* the reaction Si3H8* → SiH3SiHSiH3* + H* on Si-terminated Mo3Si(110) precovered with 8.9 Si per nm², 1.35 nm² cell: harmonic transition-state theory on rev-vdW-DF2 (remark: this method missed its lab check on clean surfaces' barriers; the barrier may be too low, as DFT didn't follow the whole path) log10 of the rate constant of the forward reaction in s⁻¹ at 200 °C 10.0, log10 of the rate constant of the forward reaction in s⁻¹ at 300 °C 10.3, log10 of the rate constant of the forward reaction in s⁻¹ at 400 °C 10.5, log10 of the reverse reaction rate per site in s⁻¹ at unit coverages and 300 °C 2.6, log10 of the reaction probability per gas-surface collision at 300 °C -1.1
* an intermediate of the gas-phase ligand exchange MoF5 + Al(N(CH3)2)3 → Mo(N(CH3)2)F4 + Al(N(CH3)2)2F, doublet, with both the old and the new bonds: PBE0-D3(BJ)//ωB97X-D3(BJ) (remark: not checked against measurements) ΔH(298 K) relative to separated reactants -205.0 kJ mol⁻¹
* amorphous oxide of Ga and Zn in the atomic ratio 5:1, Ga atom (bonded to 4 O at 1.85 to 1.91 Å), sample 6, generated by quenching, no defect introduced: r2SCAN meta-GGA (remark: such values missed their lab check; a learned potential made the glass) ⁷¹Ga quadrupolar coupling constant C_Q -17.7 MHz, ηQ 0.30
* monoclinic HfO₂ (No. 14), Nb-Si pair (Nb_Hf–Si_Hf), total magnetic moment 1 μB for q = -2 and 2 μB for q = -3: HISS (remark: may be a broken-symmetry spin state; the pair isn't bound at some charges; this method missed its lab check) transition level ε(−2/−3) measured from the VBM 6.06 eV, transition level ε(−2/−3) measured down from the CBM 0.51 eV
* beta-Ga₂O₃, Ti-vacancy pair (Ti_Ga–V_Ga), minimum-energy configuration at every charge state: DD-r²SCAN (remark: its two charges lie on unlike sites or axes; not checked against measurements) transition level ε(0/−2) measured from the VBM 2.59 eV, shift per unit pressure of the (0/-2) defect level measured from the valence band edge, ET − EV 18 meV/GPa, pressure coefficient of EC − ε(0/-2) 27 meV/GPa
* wurtzite GaN, Sc-Zn pair (Sc_Ga–Zn_Ga), charge 0, spin 1/2, about Cs symmetry, nucleus: Ga with 4 N at 1.91 to 1.95 Å, 3.82 Å from the atom with the most spin, mean of 2 alike: DD-PBE0 on HSE06 geometries CQ(⁶⁹Ga) -6.50 MHz, N↑ − N↓ in the atom's Voronoi cell -0.001 electrons
* CH₂CHCHCH₂/Ni₂Al₃(101̄1) (Al-terminated): r²SCAN+rVV10//rev-vdW-DF2 (remark: the same calculation in rev-vdW-DF2 missed its lab check) adsorption energy ΔE_ads (exothermic negative) -2.79 eV, energy of formation from CH₄(g) and H₂(g) 2.56 eV
* ordered Hf₀.₅Zr₀.₅O₂ (No. 7), Si-vacancy pair (Si_Hf–V_O), on the O sublattice with 2 Hf and 1 Zr neighbours, average bond length 2.11 Å, total magnetization 1 μB for q = -1 and 0 μB for q = -2: DD-r²SCAN (remark: it has rearranged away from the named sites; a lower electronic state was found; such values missed their lab check) vertical emission energy for recombination of a conduction band electron with the defect in charge state -1 0.10 eV, vertical photoionization energy for electron emission from charge state -2 2.07 eV